{"compound": "In3GaSe3S", "space_group": "P3m1", "method": "PET-OMAD-S+D3(BJ) (machine-learned potential)", "K0 [GPa]": 37}